Relaxed structures from a DFT study of the reaction N-H* + Pt(MeCp)Me3 → N-Pt(MeCp)Me2* + CH4 (first ligand exchange) on β-Si3N4(0001) with 6.0 NH2 and 6.0 NH per nm²

They can include metastable forms, forms that only their symmetry keeps from distorting, and reference structures, such as a clean host or a free molecule. Many lattices were held, and may come from another functional. Learned potentials proposed many of the starting structures, and made any amorphous part.

A slab (9 C, 61 H, 69 N, 1 Pt and 45 Si atoms), relaxed in r2SCAN+rVV10 with the first 60 atoms held:
185
Lattice="13.1581 0 0 -6.5791 11.3953 0 0 0 27.5" pbc="T T F"
H 10.907 0.976 6
H 6.859 1.361 6
H 1.971 1.461 6
H 4.328 4.775 6
H 0.28 5.159 6
H 8.55 5.26 6
H -2.251 8.573 6
H 6.859 8.958 6
H 1.971 9.058 6
H 4.546 1.866 6.36
H -0.657 2.727 6.36
H 9.269 3.005 6.359
H -2.033 5.664 6.36
H 5.922 6.525 6.36
H 2.689 6.803 6.359
H 4.546 9.463 6.36
H -0.657 10.323 6.36
H -3.89 10.602 6.359
N 8.772 0 7.197
Si 10.487 0.212 7.197
Si 7.731 1.379 7.197
Si 1.52 2.207 7.197
N -0.203 2.392 7.197
N 4.609 2.426 7.197
N 8.752 2.779 7.197
N 2.193 3.798 7.197
Si 3.908 4.011 7.197
Si 1.152 5.177 7.197
Si 8.099 6.006 7.197
N -1.97 6.225 7.197
N 6.376 6.191 7.197
N 2.173 6.577 7.197
N -4.386 7.597 7.197
Si -2.672 7.809 7.197
Si 7.731 8.975 7.197
Si 1.52 9.804 7.197
N -0.203 9.989 7.197
N 4.609 10.023 7.197
N -4.406 10.375 7.197
N 4.386 0 8.649
N 10.985 1.02 8.649
N 1.97 1.372 8.649
N 6.783 1.406 8.649
Si 5.059 1.591 8.649
Si -1.152 2.42 8.649
Si 9.251 3.586 8.649
N -2.193 3.799 8.649
N 4.406 4.818 8.649
N 0.203 5.205 8.649
N 8.549 5.171 8.649
Si -1.52 5.389 8.649
Si 5.427 6.218 8.649
Si 2.672 7.384 8.649
N 4.386 7.597 8.649
N -2.173 8.617 8.649
N 1.97 8.969 8.649
N 6.782 9.003 8.649
Si 5.059 9.188 8.649
Si -1.152 10.017 8.649
Si -3.908 11.183 8.649
N 8.773 0 10.132
Si 10.494 0.2 10.102
Si 7.739 1.39 10.099
Si 1.505 2.207 10.101
N -0.219 2.391 10.094
N 4.616 2.413 10.092
N 8.76 2.792 10.094
N 2.192 3.798 10.133
Si 3.913 3.999 10.1
Si 1.159 5.189 10.101
Si 8.086 6.006 10.103
N -1.962 6.212 10.094
N 6.361 6.19 10.094
N 2.181 6.59 10.093
N -4.386 7.597 10.133
Si -2.665 7.797 10.102
Si 7.738 8.987 10.102
Si 1.506 9.804 10.102
N -0.219 9.989 10.094
N 4.618 10.01 10.094
N -4.399 10.389 10.094
N 4.386 0 11.647
N 10.992 1.001 11.556
N 1.951 1.375 11.556
N 6.794 1.421 11.55
Si 5.075 1.588 11.552
Si -1.164 2.408 11.555
Si 9.246 3.6 11.557
N -2.194 3.798 11.647
N 4.412 4.802 11.553
N 0.214 5.219 11.555
N 8.531 5.174 11.557
Si -1.506 5.385 11.556
Si 5.417 6.208 11.556
Si 2.668 7.4 11.554
N 4.387 7.597 11.646
N -2.167 8.6 11.556
N 1.952 8.972 11.555
N 6.795 9.017 11.557
Si 5.075 9.184 11.557
Si -1.162 10.006 11.555
Si -3.911 11.197 11.555
N -0.157 2.424 12.936
N 4.549 2.453 12.931
N 8.755 2.72 12.938
N -2.018 6.25 12.938
N 6.423 6.219 12.938
N 2.176 6.52 12.934
N -0.156 10.019 12.937
N 4.561 10.048 12.938
N -4.401 10.319 12.938
Si 10.478 0.227 13.02
Si 7.724 1.359 13.012
Si 1.536 2.21 13.015
Si 3.893 4.03 13.014
Si 1.142 5.163 13.017
Si 8.117 6.005 13.021
Si -2.682 7.823 13.018
Si 7.724 8.959 13.02
Si 1.539 9.803 13.02
N 2.191 3.8 13.184
N -4.385 7.596 13.185
N 2.194 11.393 13.184
H 4.111 1.816 13.598
H 9.515 2.667 13.618
H -0.495 3.108 13.616
H -2.444 5.616 13.617
H 2.937 6.472 13.613
H 6.084 6.901 13.619
H 4.138 9.414 13.618
H -3.64 10.268 13.617
H -0.485 10.715 13.608
N 10.923 1.135 14.42
N 6.688 1.295 14.39
N 2.1 1.371 14.422
N 4.336 4.935 14.417
N 0.141 5.095 14.424
N 8.68 5.171 14.425
N -2.23 8.728 14.424
N 6.72 8.89 14.425
N 2.097 8.962 14.419
H 1.786 0.415 14.533
H 11.904 1.348 14.537
H 6.022 2.055 14.458
H -0.535 5.837 14.549
H 1.797 8.005 14.541
H -1.243 8.925 14.533
H 8.382 4.213 14.557
H 5.317 5.14 14.556
H 6.046 9.633 14.554
H 10.503 0.812 15.282
H 7.156 1.146 15.276
H 1.987 1.896 15.281
H 3.891 4.633 15.273
H 0.637 4.893 15.282
H 8.619 5.698 15.287
H -2.64 8.388 15.286
H 7.214 8.682 15.283
H 2.062 9.486 15.284
H 8.647 0.051 16.102
H 4.392 2.317 16.054
H -1.377 11.206 16.198
H 7.192 3.022 16.596
H 8.898 2.617 16.89
C 4.399 2.478 17.133
C 5.3 0.048 17.25
C 8.824 0.032 17.182
H 4.974 3.385 17.346
H 9.769 0.536 17.395
C 7.915 2.713 17.358
H 3.368 2.663 17.453
H 2.323 10.389 17.519
C 4.956 1.293 17.845
H 7.967 3.478 18.138
Pt 7.262 0.936 18.182
H -0.492 9.546 18.16
C -0.823 10.567 18.291
C 5.22 1.199 19.246
H 9.52 1.875 19.229
C -0.883 11.27 19.516
C 8.679 1.307 19.631
H 9.046 0.358 20.029
H 5.036 1.974 19.977
H 8.21 1.885 20.432
H -0.596 10.885 20.485

A slab (9 C, 61 H, 69 N, 1 Pt and 45 Si atoms), relaxed in r2SCAN+rVV10 with the first 60 atoms held:
185
Lattice="13.1581 0 0 -6.5791 11.3953 0 0 0 27.5" pbc="T T F"
H 10.907 0.976 6
H 6.859 1.361 6
H 1.971 1.461 6
H 4.328 4.775 6
H 0.28 5.159 6
H 8.55 5.26 6
H -2.251 8.573 6
H 6.859 8.958 6
H 1.971 9.058 6
H 4.546 1.866 6.36
H -0.657 2.727 6.36
H 9.269 3.005 6.359
H -2.033 5.664 6.36
H 5.922 6.525 6.36
H 2.689 6.803 6.359
H 4.546 9.463 6.36
H -0.657 10.323 6.36
H -3.89 10.602 6.359
N 8.772 0 7.197
Si 10.487 0.212 7.197
Si 7.731 1.379 7.197
Si 1.52 2.207 7.197
N -0.203 2.392 7.197
N 4.609 2.426 7.197
N 8.752 2.779 7.197
N 2.193 3.798 7.197
Si 3.908 4.011 7.197
Si 1.152 5.177 7.197
Si 8.099 6.006 7.197
N -1.97 6.225 7.197
N 6.376 6.191 7.197
N 2.173 6.577 7.197
N -4.386 7.597 7.197
Si -2.672 7.809 7.197
Si 7.731 8.975 7.197
Si 1.52 9.804 7.197
N -0.203 9.989 7.197
N 4.609 10.023 7.197
N -4.406 10.375 7.197
N 4.386 0 8.649
N 10.985 1.02 8.649
N 1.97 1.372 8.649
N 6.783 1.406 8.649
Si 5.059 1.591 8.649
Si -1.152 2.42 8.649
Si 9.251 3.586 8.649
N -2.193 3.799 8.649
N 4.406 4.818 8.649
N 0.203 5.205 8.649
N 8.549 5.171 8.649
Si -1.52 5.389 8.649
Si 5.427 6.218 8.649
Si 2.672 7.384 8.649
N 4.386 7.597 8.649
N -2.173 8.617 8.649
N 1.97 8.969 8.649
N 6.782 9.003 8.649
Si 5.059 9.188 8.649
Si -1.152 10.017 8.649
Si -3.908 11.183 8.649
N 8.772 -0.001 10.131
Si 10.493 0.2 10.102
Si 7.738 1.39 10.102
Si 1.506 2.207 10.102
N -0.219 2.392 10.094
N 4.618 2.413 10.095
N 8.759 2.792 10.094
N 2.193 3.798 10.132
Si 3.914 3.998 10.101
Si 1.159 5.188 10.101
Si 8.086 6.006 10.102
N -1.962 6.211 10.094
N 6.361 6.19 10.094
N 2.182 6.589 10.092
N -4.385 7.597 10.133
Si -2.664 7.797 10.102
Si 7.738 8.987 10.102
Si 1.505 9.805 10.099
N -0.219 9.99 10.093
N 4.619 10.01 10.094
N -4.399 10.389 10.094
N 1.95 8.97 11.549
N 4.386 0 11.647
N 10.991 1.003 11.555
N 1.951 1.375 11.556
N 6.796 1.421 11.556
Si 5.077 1.587 11.556
Si -1.163 2.408 11.556
Si 9.245 3.601 11.557
N -2.194 3.798 11.647
N 4.413 4.801 11.556
N 0.214 5.219 11.555
N 8.53 5.174 11.556
Si -1.506 5.384 11.555
Si 5.417 6.207 11.555
Si 2.669 7.399 11.551
N 4.387 7.597 11.646
N -2.166 8.599 11.557
N 6.795 9.017 11.557
Si 5.076 9.185 11.556
Si -1.163 10.007 11.555
Si -3.912 11.198 11.556
N -0.157 2.423 12.937
N 4.564 2.45 12.94
N 8.753 2.727 12.94
N -2.021 6.247 12.937
N 6.421 6.219 12.939
N 2.186 6.51 12.93
N -0.157 10.023 12.936
N 4.561 10.049 12.938
N -4.404 10.321 12.939
Si 10.478 0.228 13.019
Si 7.724 1.364 13.021
Si 1.536 2.207 13.019
Si 3.898 4.021 13.015
Si 1.145 5.156 13.016
Si 8.116 6.007 13.018
Si -2.682 7.823 13.018
Si 7.723 8.96 13.02
Si 1.539 9.811 13.008
N 8.773 0.001 13.177
N 2.195 3.795 13.181
N -4.386 7.597 13.184
H 4.14 1.816 13.619
H 9.513 2.674 13.621
H -0.496 3.1 13.621
H -2.453 5.614 13.612
H 2.96 6.441 13.592
H 6.087 6.907 13.616
H 4.125 9.414 13.609
H -3.645 10.275 13.62
H -0.485 10.719 13.608
N 10.915 1.134 14.424
N 6.725 1.281 14.427
N 2.098 1.375 14.426
N 4.341 4.925 14.428
N 0.144 5.096 14.422
N 8.678 5.175 14.424
H 1.821 7.98 14.445
N -2.232 8.724 14.423
N 2.107 8.948 14.384
N 6.719 8.885 14.425
H 11.898 1.337 14.549
H 5.328 5.12 14.54
H -0.549 5.826 14.525
H -1.255 8.962 14.53
H 1.784 0.422 14.554
H 6.053 2.021 14.577
H 8.377 4.218 14.555
H 6.046 9.629 14.558
H 10.506 0.779 15.28
H 7.205 1.025 15.28
H 2.015 1.909 15.282
H 3.945 4.544 15.28
H 0.641 4.928 15.288
H 8.615 5.707 15.282
H -2.642 8.4 15.289
H 7.215 8.682 15.283
H 2.032 9.421 15.276
H 3.166 6.816 16.05
H 4.121 9.791 16.109
H 0.583 7.486 16.41
H 0.707 10.287 16.836
H 2.153 11.324 16.94
C 2.656 6.917 16.999
C 1.299 7.27 17.193
C 4.242 9.848 17.194
H 5.141 9.298 17.485
C 1.523 10.616 17.488
H 4.351 10.891 17.498
Pt 2.61 8.963 18.09
C 3.25 6.742 18.294
H 1.094 11.128 18.353
H 4.273 6.455 18.492
C 1.042 7.315 18.604
H 0.092 7.532 19.073
C 2.247 6.969 19.282
H 3.25 11.155 19.469
C 3.114 10.104 19.727
H 4.044 9.719 20.155
H 2.309 10.022 20.463
C 2.426 6.852 20.757
H 2.189 5.836 21.09
H 3.455 7.067 21.05
H 1.767 7.538 21.293

A slab (9 C, 61 H, 69 N, 1 Pt and 45 Si atoms), relaxed in r2SCAN+rVV10 with the first 60 atoms held:
185
Lattice="13.1581 0 0 -6.5791 11.3953 0 0 0 27.5" pbc="T T F"
H 10.907 0.976 6
H 6.859 1.361 6
H 1.971 1.461 6
H 4.328 4.775 6
H 0.28 5.159 6
H 8.55 5.26 6
H -2.251 8.573 6
H 6.859 8.958 6
H 1.971 9.058 6
H 4.546 1.866 6.36
H -0.657 2.727 6.36
H 9.269 3.005 6.359
H -2.033 5.664 6.36
H 5.922 6.525 6.36
H 2.689 6.803 6.359
H 4.546 9.463 6.36
H -0.657 10.323 6.36
H -3.89 10.602 6.359
N 8.772 0 7.197
Si 10.487 0.212 7.197
Si 7.731 1.379 7.197
Si 1.52 2.207 7.197
N -0.203 2.392 7.197
N 4.609 2.426 7.197
N 8.752 2.779 7.197
N 2.193 3.798 7.197
Si 3.908 4.011 7.197
Si 1.152 5.177 7.197
Si 8.099 6.006 7.197
N -1.97 6.225 7.197
N 6.376 6.191 7.197
N 2.173 6.577 7.197
N -4.386 7.597 7.197
Si -2.672 7.809 7.197
Si 7.731 8.975 7.197
Si 1.52 9.804 7.197
N -0.203 9.989 7.197
N 4.609 10.023 7.197
N -4.406 10.375 7.197
N 4.386 0 8.649
N 10.985 1.02 8.649
N 1.97 1.372 8.649
N 6.783 1.406 8.649
Si 5.059 1.591 8.649
Si -1.152 2.42 8.649
Si 9.251 3.586 8.649
N -2.193 3.799 8.649
N 4.406 4.818 8.649
N 0.203 5.205 8.649
N 8.549 5.171 8.649
Si -1.52 5.389 8.649
Si 5.427 6.218 8.649
Si 2.672 7.384 8.649
N 4.386 7.597 8.649
N -2.173 8.617 8.649
N 1.97 8.969 8.649
N 6.782 9.003 8.649
Si 5.059 9.188 8.649
Si -1.152 10.017 8.649
Si -3.908 11.183 8.649
N 8.772 0 10.131
Si 10.493 0.2 10.101
Si 7.738 1.39 10.102
Si 1.506 2.207 10.102
N -0.219 2.391 10.094
N 4.617 2.413 10.095
N 8.759 2.792 10.094
N 2.193 3.797 10.133
Si 3.914 3.998 10.102
Si 1.159 5.188 10.101
Si 8.086 6.007 10.101
N -1.962 6.211 10.094
N 6.36 6.19 10.094
N 2.182 6.589 10.093
N -4.386 7.598 10.132
Si -2.664 7.797 10.102
Si 7.738 8.988 10.101
Si 1.506 9.805 10.099
N -0.219 9.989 10.094
N 4.618 10.01 10.094
N -4.398 10.389 10.094
N 4.387 0 11.648
N 10.991 1.003 11.553
N 1.951 1.374 11.557
N 6.795 1.42 11.556
Si 5.076 1.587 11.557
Si -1.163 2.409 11.555
Si 9.245 3.601 11.555
N 10.964 3.798 11.646
N 4.412 4.802 11.556
N 0.215 5.217 11.555
N 8.531 5.174 11.554
Si -1.505 5.384 11.555
Si 5.418 6.207 11.556
Si 2.669 7.399 11.552
N 4.387 7.598 11.65
N -2.166 8.6 11.556
N 1.954 8.971 11.551
N 6.795 9.018 11.555
Si 5.076 9.187 11.557
Si -1.161 10.006 11.556
Si -3.911 11.197 11.556
N -0.158 2.422 12.937
N 4.565 2.452 12.941
N 8.748 2.729 12.937
N -2.016 6.248 12.937
N 6.423 6.219 12.938
N 2.183 6.511 12.931
N -0.155 10.018 12.937
N 4.563 10.054 12.94
N -4.4 10.317 12.938
Si 10.474 0.232 13.017
Si 7.721 1.365 13.021
Si 1.536 2.206 13.02
Si 3.897 4.023 13.017
Si 1.144 5.156 13.016
Si 8.118 6.005 13.018
Si -2.679 7.822 13.018
Si 7.728 8.955 13.014
Si 1.541 9.81 13.01
N 8.771 0.004 13.178
N 2.194 3.795 13.183
N -4.383 7.594 13.179
H 4.147 1.819 13.624
H 9.509 2.682 13.617
H -0.496 3.103 13.618
H -2.439 5.615 13.618
H 2.955 6.441 13.598
H 6.09 6.906 13.616
H 4.118 9.421 13.608
H -3.636 10.261 13.615
H -0.493 10.7 13.618
N 10.906 1.146 14.417
N 6.726 1.286 14.429
N 2.093 1.367 14.424
N 4.336 4.935 14.425
N 0.143 5.092 14.424
N 8.679 5.174 14.425
H 1.836 7.981 14.433
N -2.238 8.725 14.425
N 6.718 8.883 14.418
N 2.12 8.953 14.391
H 1.798 0.405 14.53
H 5.321 5.14 14.541
H -0.529 5.837 14.549
H -1.253 8.921 14.548
H 6.053 9.635 14.535
H 11.883 1.356 14.57
H 6.061 2.03 14.588
H 8.368 4.221 14.559
H 10.436 0.877 15.27
H 7.202 1.014 15.28
H 1.997 1.882 15.29
H 3.936 4.574 15.282
H 0.644 4.905 15.283
H 8.62 5.709 15.281
H -2.643 8.37 15.282
H 7.215 8.687 15.278
H 1.94 9.405 15.28
H 0.483 7.507 16.133
H 3.726 7.469 16.053
H 4.393 10.097 16.093
H 2.05 10.834 16.764
H 0.31 10.487 16.94
H -0.624 8.58 17.017
C 3.662 7.647 17.119
C 0.167 7.835 17.126
C 4.706 10.021 17.137
H 5.8 9.959 17.15
C 1.273 10.485 17.457
H -0.229 6.98 17.682
H 4.423 10.942 17.655
C 4.099 8.826 17.786
H 2.762 5.753 17.926
C 3.166 6.738 18.111
Pt 1.791 8.606 18.14
H 1.222 11.182 18.298
C 3.861 8.655 19.186
H -0.472 9.501 19.214
C 3.296 7.355 19.38
C 0.393 8.97 19.613
H 0.062 8.019 20.037
H 4.107 9.369 19.96
H 3 6.926 20.327
H 0.857 9.577 20.394

A slab (9 C, 61 H, 69 N, 1 Pt and 45 Si atoms), relaxed in r2SCAN+rVV10 with the first 60 atoms held:
185
Lattice="13.1581 0 0 -6.5791 11.3953 0 0 0 27.5" pbc="T T F"
H 10.907 0.976 6
H 6.859 1.361 6
H 1.971 1.461 6
H 4.328 4.775 6
H 0.28 5.159 6
H 8.55 5.26 6
H -2.251 8.573 6
H 6.859 8.958 6
H 1.971 9.058 6
H 4.546 1.866 6.36
H -0.657 2.727 6.36
H 9.269 3.005 6.359
H -2.033 5.664 6.36
H 5.922 6.525 6.36
H 2.689 6.803 6.359
H 4.546 9.463 6.36
H -0.657 10.323 6.36
H -3.89 10.602 6.359
N 8.772 0 7.197
Si 10.487 0.212 7.197
Si 7.731 1.379 7.197
Si 1.52 2.207 7.197
N -0.203 2.392 7.197
N 4.609 2.426 7.197
N 8.752 2.779 7.197
N 2.193 3.798 7.197
Si 3.908 4.011 7.197
Si 1.152 5.177 7.197
Si 8.099 6.006 7.197
N -1.97 6.225 7.197
N 6.376 6.191 7.197
N 2.173 6.577 7.197
N -4.386 7.597 7.197
Si -2.672 7.809 7.197
Si 7.731 8.975 7.197
Si 1.52 9.804 7.197
N -0.203 9.989 7.197
N 4.609 10.023 7.197
N -4.406 10.375 7.197
N 4.386 0 8.649
N 10.985 1.02 8.649
N 1.97 1.372 8.649
N 6.783 1.406 8.649
Si 5.059 1.591 8.649
Si -1.152 2.42 8.649
Si 9.251 3.586 8.649
N -2.193 3.799 8.649
N 4.406 4.818 8.649
N 0.203 5.205 8.649
N 8.549 5.171 8.649
Si -1.52 5.389 8.649
Si 5.427 6.218 8.649
Si 2.672 7.384 8.649
N 4.386 7.597 8.649
N -2.173 8.617 8.649
N 1.97 8.969 8.649
N 6.782 9.003 8.649
Si 5.059 9.188 8.649
Si -1.152 10.017 8.649
Si -3.908 11.183 8.649
N 8.773 0 10.136
Si 10.494 0.2 10.103
Si 7.738 1.39 10.103
Si 1.506 2.207 10.101
N -0.219 2.391 10.094
N 4.619 2.413 10.095
N 8.76 2.792 10.095
N 2.193 3.798 10.132
Si 3.915 3.998 10.102
Si 1.159 5.188 10.101
Si 8.085 6.006 10.102
N -1.962 6.212 10.094
N 6.361 6.19 10.094
N 2.181 6.589 10.091
N -4.386 7.597 10.133
Si -2.665 7.798 10.102
Si 7.738 8.987 10.101
Si 1.505 9.805 10.1
N -0.219 9.99 10.093
N 4.618 10.01 10.094
N -4.399 10.389 10.094
N 4.386 0.001 11.646
N 10.993 1 11.559
N 1.951 1.374 11.555
N 6.796 1.421 11.56
Si 5.076 1.588 11.556
Si -1.163 2.409 11.555
Si 9.247 3.601 11.556
N -2.193 3.799 11.645
N 4.415 4.799 11.556
N 0.215 5.218 11.554
N 8.53 5.173 11.556
Si -1.505 5.386 11.555
Si 5.417 6.206 11.555
Si 2.669 7.399 11.55
N 4.387 7.596 11.644
N -2.167 8.601 11.555
N 1.952 8.972 11.551
N 6.794 9.019 11.556
Si 5.074 9.184 11.555
Si -1.163 10.007 11.555
Si -3.911 11.198 11.555
N -0.154 2.431 12.934
N 4.559 2.45 12.939
N 8.761 2.721 12.939
N 6.422 6.222 12.938
N -2.018 6.25 12.936
N 2.187 6.508 12.925
N -0.155 10.028 12.934
N 4.555 10.043 12.939
N -4.401 10.32 12.937
Si 10.48 0.226 13.025
Si 7.726 1.363 13.023
Si 1.538 2.209 13.017
Si 3.898 4.025 13.019
Si 1.146 5.157 13.014
Si 8.116 6.008 13.018
Si -2.681 7.824 13.017
Si 7.725 8.959 13.015
Si 1.538 9.805 13.014
N 8.774 -0.001 13.203
N 2.195 3.796 13.181
N -4.386 7.597 13.181
H 4.125 1.817 13.613
H 9.525 2.67 13.616
H -0.487 3.12 13.611
H -2.438 5.617 13.619
H 2.952 6.45 13.599
H 6.082 6.901 13.62
H 4.118 9.407 13.609
H -3.638 10.266 13.614
H -0.495 10.704 13.619
N 10.947 1.134 14.416
N 6.714 1.311 14.426
N 2.099 1.373 14.422
N 4.335 4.933 14.423
N 0.147 5.097 14.423
N 8.678 5.174 14.423
H 1.793 7.953 14.406
N -2.239 8.73 14.42
N 2.094 8.92 14.385
N 6.719 8.901 14.425
H 1.797 0.417 14.547
H 11.927 1.371 14.494
H 6.025 2.049 14.509
H -0.523 5.846 14.546
H -1.257 8.936 14.545
H 6.064 9.667 14.527
H 8.374 4.218 14.55
H 5.313 5.144 14.566
H 10.577 0.806 15.299
H 7.21 1.178 15.298
H 2.027 1.903 15.281
H 3.883 4.642 15.28
H 0.653 4.912 15.279
H 8.612 5.705 15.282
H -2.648 8.396 15.283
H 7.238 8.743 15.281
H 1.922 9.354 15.283
H 2.224 11.266 16.153
H 2.809 7.21 16.383
H -0.052 7.933 16.533
H 4.319 9.64 16.517
H -0.177 9.705 16.597
C 2.61 10.939 17.111
H 1.393 6.498 17.201
C -0.005 8.803 17.193
C 2.297 7.094 17.342
C 3.727 10.091 17.303
H -0.791 8.724 17.948
H 2.955 6.582 18.05
Pt 1.851 8.968 18.081
C 2.081 11.275 18.403
H 7.815 0.526 18.598
C 3.893 9.891 18.712
H 4.67 9.307 19.187
H 0.4 7.092 19.294
C 2.884 10.642 19.389
C 1.024 7.917 19.643
H 0.411 8.602 20.236
H 1.832 7.516 20.261
C 2.71 10.746 20.865
H 1.681 11.005 21.124
H 9.942 0.128 21.274
H 2.961 9.807 21.362

A slab (9 C, 61 H, 69 N, 1 Pt and 45 Si atoms), relaxed in r2SCAN+rVV10 with the first 60 atoms held:
185
Lattice="13.1581 0 0 -6.5791 11.3953 0 0 0 27.5" pbc="T T F"
H 10.907 0.976 6
H 6.859 1.361 6
H 1.971 1.461 6
H 4.328 4.775 6
H 0.28 5.159 6
H 8.55 5.26 6
H -2.251 8.573 6
H 6.859 8.958 6
H 1.971 9.058 6
H 4.546 1.866 6.36
H -0.657 2.727 6.36
H 9.268 3.005 6.359
H -2.033 5.664 6.36
H 5.922 6.525 6.36
H 2.69 6.803 6.359
H 4.546 9.463 6.36
H -0.657 10.323 6.36
H -3.89 10.602 6.359
N 8.772 0 7.197
Si 10.487 0.212 7.197
Si 7.731 1.378 7.197
Si 1.52 2.207 7.197
N -0.203 2.392 7.197
N 4.609 2.426 7.197
N 8.752 2.779 7.197
N 2.193 3.798 7.197
Si 3.908 4.011 7.197
Si 1.152 5.177 7.197
Si 8.099 6.006 7.197
N -1.97 6.225 7.197
N 6.376 6.19 7.197
N 2.173 6.577 7.197
N -4.386 7.597 7.197
Si -2.672 7.809 7.197
Si 7.731 8.975 7.197
Si 1.52 9.804 7.197
N -0.203 9.989 7.197
N 4.609 10.023 7.197
N -4.406 10.375 7.197
N 4.386 0 8.649
N 10.985 1.02 8.649
N 1.97 1.372 8.649
N 6.782 1.406 8.649
Si 5.059 1.591 8.649
Si -1.152 2.42 8.649
Si 9.251 3.586 8.649
N -2.193 3.798 8.649
N 4.406 4.818 8.649
N 0.203 5.205 8.649
N 8.549 5.171 8.649
Si -1.52 5.39 8.649
Si 5.427 6.218 8.649
Si 2.672 7.384 8.649
N 4.386 7.597 8.649
N -2.173 8.617 8.649
N 1.97 8.969 8.649
N 6.782 9.003 8.649
Si 5.059 9.188 8.649
Si -1.152 10.017 8.649
Si -3.908 11.183 8.649
N 8.772 0 10.131
Si 10.493 0.2 10.103
Si 7.738 1.39 10.102
Si 1.505 2.207 10.102
N -0.219 2.391 10.095
N 4.618 2.413 10.095
N 8.76 2.792 10.095
N 2.193 3.798 10.132
Si 3.914 3.998 10.102
Si 1.159 5.188 10.101
Si 8.085 6.007 10.102
N -1.962 6.212 10.095
N 6.36 6.19 10.095
N 2.182 6.589 10.093
N -4.386 7.597 10.132
Si -2.664 7.798 10.102
Si 7.738 8.988 10.101
Si 1.505 9.805 10.099
N -0.219 9.99 10.094
N 4.618 10.01 10.095
N -4.399 10.389 10.094
N 4.387 0.001 11.645
N 10.991 1.002 11.557
N 1.952 1.375 11.555
N 6.796 1.422 11.556
Si 5.077 1.588 11.556
Si -1.164 2.408 11.556
Si 9.246 3.602 11.557
N -2.193 3.799 11.649
N 4.411 4.8 11.557
N 0.215 5.217 11.555
N 8.531 5.175 11.556
Si -1.505 5.386 11.557
Si 5.416 6.206 11.557
Si 2.667 7.399 11.553
N -2.166 8.6 11.555
N 1.952 8.971 11.551
N 6.794 9.017 11.555
Si 5.074 9.185 11.557
Si -1.162 10.007 11.556
Si -3.91 11.199 11.554
N 4.386 7.596 11.65
N -0.158 2.416 12.938
N 4.564 2.451 12.94
N 8.753 2.727 12.94
N 6.422 6.22 12.94
N -2.014 6.253 12.939
N 2.178 6.513 12.933
N -0.156 10.022 12.937
N 4.561 10.048 12.94
N -4.401 10.323 12.935
Si 10.477 0.228 13.022
Si 7.725 1.364 13.019
Si 1.536 2.204 13.019
Si 3.896 4.021 13.018
Si 1.144 5.154 13.016
Si 8.117 6.008 13.018
Si -2.68 7.826 13.018
Si 7.728 8.962 13.014
Si 1.539 9.81 13.011
N 8.773 0.002 13.176
N 2.192 3.793 13.184
N -4.385 7.597 13.179
H 4.143 1.816 13.62
H 9.512 2.677 13.621
H -0.501 3.093 13.621
H -2.437 5.619 13.62
H 2.948 6.453 13.602
H 6.089 6.91 13.616
H 4.122 9.417 13.613
H -3.639 10.269 13.614
H -0.488 10.711 13.614
N 10.911 1.126 14.433
N 6.726 1.287 14.427
N 2.101 1.373 14.424
N 4.336 4.931 14.423
N 0.146 5.088 14.424
N 8.679 5.177 14.426
N -2.246 8.737 14.418
N 6.726 8.896 14.421
N 2.106 8.95 14.396
H 5.319 5.139 14.539
H 1.772 7.997 14.463
H -1.272 8.98 14.54
H 6.055 9.644 14.543
H 1.798 0.417 14.556
H 11.892 1.329 14.572
H 6.056 2.031 14.571
H 8.372 4.223 14.56
H -0.527 5.827 14.578
H 10.476 0.793 15.284
H 7.221 1.058 15.28
H 2.046 1.905 15.283
H 3.921 4.601 15.285
H 0.606 4.8 15.276
H 8.622 5.713 15.282
H -2.663 8.427 15.286
H 7.229 8.705 15.278
H 1.969 9.433 15.276
H 4.449 7.828 15.728
H 2.113 6.497 16.059
H -0.078 8.569 16.42
H 3.487 10.096 16.647
H 5.467 6.747 16.675
C 4.754 7.576 16.746
H 0.168 10.281 16.834
C 2.353 6.673 17.099
H 2.09 11.123 17.068
H 5.282 8.432 17.175
C 0.114 9.267 17.24
C 2.805 10.389 17.453
C 3.585 7.189 17.581
H -0.711 9.222 17.955
H 0.502 5.999 18.19
C 1.503 6.406 18.227
Pt 1.87 8.69 18.16
H 3.379 10.855 18.257
C 3.498 7.262 19.009
H 0.898 10.888 19.296
C 2.217 6.759 19.399
H 4.284 7.593 19.673
C 1.239 9.927 19.685
H 0.414 9.446 20.216
H 1.846 6.687 20.412
H 2.07 10.094 20.374
